crystal & system & theory & remark & thermochemical threshold energy at 0 K [eV] \\
\hline
appearance of Cl⁺ from gaseous SnOCl2 under electron impact (co-products: SnOCl + 2 e⁻) & - & r2SCAN-D4//ωB97X-D3(BJ) & not checked against measurements & 15.87 \\
capture of a free electron by vapor-phase H2SO4 with dissociation to SO2(OH)⁻ + OH & parent molecule: sulfuric acid & PBE0-D3(BJ)//ωB97X-D3(BJ) & not checked against measurements & 0.68 \\
gas-phase ion-pair formation e⁻ + GeF(dmamp) → GeF⁻ + dmamp⁺ (rearranged) + e⁻ & dmamp: 1-dimethylamino-2-methyl-2-propoxo & B2GP-PLYP-D3(BJ)//ωB97X-D3(BJ) & not checked against measurements & 8.55 \\
gas-phase dissociative ionization e⁻ + PCl2(NHMe) → PCl(NHMe) + Cl⁺ + 2 e⁻ & - & CCSD(T)//ωB97X-D3(BJ) & not checked against measurements & 16.39 \\
gas-phase dissociative electron attachment e⁻ + iPr-fmd → (CH3)2CHNCHN + iPr⁻ & parent molecule: the neutral radical of the N,N'-diisopropylformamidinato ligand & CCSD(T)//ωB97X-D3(BJ) & not checked against measurements & 3.53 \\
the gas-phase dissociative ionization e⁻ + ZnCl2(PMe3) → ZnCl(PMe3) + Cl⁺ + 2 e⁻ & - & ωB97M-V//ωB97X-D3(BJ) & not checked against measurements & 17.67 \\
BO(g) + e⁻ → B(g) + O⁻(g) & - & r2SCAN-D4//ωB97X-D3(BJ) & not checked against measurements & 7.09 \\
the gas-phase dissociative electron attachment e⁻ + MoO → Mo + O⁻ & - & B2GP-PLYP-D3(BJ)//ωB97X-D3(BJ) & not checked against measurements & 4.08 \\
electron-impact dissociative attachment of MnBr2 gas forming MnBr and Br⁻ & - & r2SCAN-D4//ωB97X-D3(BJ) & not checked against measurements & 0.61 \\
gas-phase ion-pair formation e⁻ + Al(iPr)Cl2 → AlCl2⁻ + iPr⁺ + e⁻ & - & B2GP-PLYP-D3(BJ)//ωB97X-D3(BJ) & not checked against measurements & 8.16 \\
the gas-phase dissociative ionization e⁻ + SiF(OH) → SiF + OH⁺ + 2 e⁻ & - & PBE0-D3(BJ)//ωB97X-D3(BJ) & not checked against measurements & 18.28 \\
gas-phase dissociative ionization e⁻ + Hdmpd → (CH3)2CCHCCH2 + CH3⁺ + 2 e⁻ & parent molecule: 2,4-dimethyl-1,3-pentadiene & r2SCAN-D4//ωB97X-D3(BJ) & - & 13.35 \\
appearance of Cl⁺ from gaseous SiCl(NH2)2 under electron impact (co-products: Si(NH2)2 + 2 e⁻) & - & ωB97M-V//ωB97X-D3(BJ) & not checked against measurements & 15.62 \\
gas-phase dissociative electron attachment e⁻ + Si(O)MeCl → SiMeCl⁻ + O & - & CCSD(T)//ωB97X-D3(BJ) & not checked against measurements & 5.28 \\
appearance of N⁺ from gaseous C2N2 under electron impact (co-products: NCC + 2 e⁻) & parent molecule: cyanogen & B2GP-PLYP-D3(BJ)//ωB97X-D3(BJ) & this method's mean absolute error is over its lab check's limit & 23.24 \\
e + SeO(OH) → OH + SeO+ + 2e (dissociative ionization, gas phase) & - & ωB97M-V//ωB97X-D3(BJ) & not checked against measurements & 12.57 \\
appearance of H⁺ from gaseous B(O)H under electron impact (co-products: BO + 2 e⁻) & - & CCSD(T)//ωB97X-D3(BJ) & not checked against measurements & 18.34 \\
the gas-phase ion-pair formation e⁻ + Co(SiCl3)(CO)3 → Co(SiCl3)(CO)2⁻ + CO⁺ + e⁻ & - & r2SCAN-D4//ωB97X-D3(BJ) & not checked against measurements; the double hybrid and the other functionals disagree & 13.00 \\
the gas-phase dissociative ionization e⁻ + Si(iPr)F3 → SiF3⁺ + iPr + 2 e⁻ & - & ωB97M-V//ωB97X-D3(BJ) & not checked against measurements & 13.07 \\
gas-phase dissociative electron attachment e⁻ + TiCl4(OMe2) → TiCl3(OMe2)⁻ + Cl & - & B2GP-PLYP-D3(BJ)//ωB97X-D3(BJ) & not checked against measurements & 1.86 \\
gas-phase ion-pair dissociation e⁻ + IrHCl → IrCl⁺ + H⁻ + e⁻ & - & B2GP-PLYP-D3(BJ)//ωB97X-D3(BJ) & not checked against measurements & 11.40 \\
the gas-phase dissociative ionization e⁻ + C2F5CN → C2F5⁺ + CN + 2 e⁻ & parent molecule: pentafluoropropionitrile & PBE0-D3(BJ)//ωB97X-D3(BJ) & - & 14.04 \\
electron-impact dissociative attachment of MoCl3Br gas forming MoCl3 and Br⁻ & - & r2SCAN-D4//ωB97X-D3(BJ) & not checked against measurements & -0.24 \\
electron-impact dissociative attachment of HCOOH gas forming HOCO and H⁻ & parent molecule: formic acid & ωB97M-V//ωB97X-D3(BJ) & not checked against measurements & 3.48 \\
gas-phase dissociative electron attachment e⁻ + SnH3(NHtBu) → SnH3 + NHtBu⁻ & - & PBE0-D3(BJ)//ωB97X-D3(BJ) & not checked against measurements & 2.14 \\
the gas-phase ion-pair formation e⁻ + MnO(OH)2 → MnO(OH)⁺ + OH⁻ + e⁻ & - & PBE0-D3(BJ)//ωB97X-D3(BJ) & not checked against measurements & 10.96 \\
gas-phase dissociative electron attachment e⁻ + GeCl4(NMe3) → GeCl3(NMe3) + Cl⁻ & - & ωB97M-V//ωB97X-D3(BJ) & not checked against measurements & -0.33 \\
gas-phase ion-pair formation e⁻ + PhEt → Ph⁻ + C2H5⁺ + e⁻ & parent molecule: ethylbenzene & B2GP-PLYP-D3(BJ)//ωB97X-D3(BJ) & not checked against measurements & 11.33 \\
the gas-phase dissociative ionization e⁻ + Sn(OMe)4 → Sn(OMe)3⁺ + OCH3 + 2 e⁻ & - & PBE0-D3(BJ)//ωB97X-D3(BJ) & not checked against measurements & 10.46 \\
gas-phase dissociative attachment (e + ZnCl2(NH3) → Cl + ZnCl(NH3)⁻, anion made up of weakly associated fragments) & - & PBE0-D3(BJ)//ωB97X-D3(BJ) & not checked against measurements & 2.85 \\
gas-phase dissociative ionization e⁻ + IrCp(cod) → Ir(cod) + Cp⁺ + 2 e⁻ & cod: 1,5-cyclooctadiene & r2SCAN-D4//ωB97X-D3(BJ) & not checked against measurements & 12.97 \\
the gas-phase ion-pair formation e⁻ + InCl3(NCMe) → InCl2(NCMe)⁺ + Cl⁻ + e⁻ & NCMe: acetonitrile & ωB97M-V//ωB97X-D3(BJ) & not checked against measurements & 7.05 \\